First-principles data

Formula & Symmetry & System & Functional & Remark & Formation enthalpy [eV atom⁻¹] \\
\hline
PdPtNi6 & P-6m2 & spins ferromagnetic & r²SCAN-L & - & 0.0 \\
Ag$_{2}$BaSe$_{4}$Tl & I-42m, no. 121 & - & PBEsol & - & -0.6 \\
Al$_{2}$Hf$_{6}$Pt & P-62m, no. 189 & - & r²SCAN & - & -0.5 \\
AgCa$_{2}$ & Pnma, no. 62 & - & r²SCAN-L & doubtful: it includes the strain energy of another functional's geometry & -0.2 \\
Ga$_{2}$O$_{6}$SnZn & P-6m2, no. 187 & - & rev-vdW-DF2 & - & -1.5 \\
CoRuW$_{2}$ & P4/mmm, no. 123 & - & LDA & - & 0.0 \\
AsGaInP & Pm, no. 6 & - & LDA & - & -0.3 \\
Co$_{2}$CuNi & P2$_{1}$/m, no. 11 & - & HSE06 & doubtful: it includes the strain energy of another functional's geometry & 0.0 \\
N$_{2}$OTaY & Ima2, no. 46 & - & r²SCAN & - & -2.2 \\
TiTaNi5Pt & Pmm2 & - & r²SCAN & - & -0.4 \\
BeFe2Si & P4/mmm & - & PET-OMat-S (machine-learned potential) & - & -0.3 \\
Ag$_{4}$HfSc$_{3}$ & P4/mmm, no. 123 & - & r²SCAN+SOC & - & -0.2 \\
ZnHg3STe3 & Pmm2 & - & PET-OMAD-S (machine-learned potential) & - & -0.2 \\
Br$_{4}$Ti$_{2}$Zn & C2/m, no. 12 & - & rev-vdW-DF2 & - & -1.1 \\
HfSnS2Se2 & C2/m & - & vdW-DF3-opt2 & - & -0.9 \\
SrCaPd2Sn4Si2 & C2 & - & r²SCAN & - & -0.4 \\
Pb$_{5}$STe$_{4}$ & Imm2, no. 44 & - & r²SCAN+rVV10 & doubtful: it includes the strain energy of another functional's geometry & -0.5 \\
Li$_{2}$SSnTe$_{2}$ & P3m1, no. 156 & - & PBEsol & - & -0.6 \\
Ni$_{2}$Pd$_{6}$Ta & C2/m, no. 12 & - & r²SCAN & - & -0.2 \\
BaCl$_{6}$Te & C2, no. 5 & - & PET-MAD-S 1.6 (machine-learned potential) & - & -1.5 \\
Ag$_{3}$Ti$_{2}$ & I4/mmm, no. 139 & - & r²SCAN & - & 0.1 \\
LaPt$_{2}$Sn$_{2}$ & P4/nmm, no. 129 & - & PET-OMAD-S (machine-learned potential) & - & -0.9 \\
HLa$_{2}$NaO$_{3}$ & Immm, no. 71 & - & r²SCAN & - & -2.6 \\
Ag$_{2}$Pd$_{5}$Sb & I4/mmm, no. 139 & - & OFR2 & doubtful: it includes the strain energy of another functional's geometry & -0.2 \\
Mn2IrNi3Ga2 & P-4m2 & - & PBEsol & doubtful: it relaxed to a cell whose proportions differ from the given one's by over 8% & -0.3 \\
RuW$_{2}$ & P-3m1, no. 164 & - & vdW-DF & doubtful: it includes the strain energy of another functional's geometry & 0.2 \\
Co8Pt3 & C2/m & - & SevenNet-0 (machine-learned potential) & - & -0.1 \\
Pb$_{2}$S$_{4}$SeZn$_{3}$ & R3m, no. 160 & - & r²SCAN & - & -0.7 \\
Hf3TaTi4 & P4/mmm & - & AM05 & doubtful: it includes the strain energy of another functional's geometry & 0.1 \\
Sc2LiAgSe4 & Ima2 & - & MS2 & doubtful: it includes the strain energy of another functional's geometry & -1.4 \\
AlCr$_{4}$Mo & F-43m, no. 216 & - & HSE06 & - & 0.7 \\
InN$_{8}$Sc$_{6}$Y & C2/m, no. 12 & - & LDA & doubtful: it includes the strain energy of another functional's geometry & -1.9 \\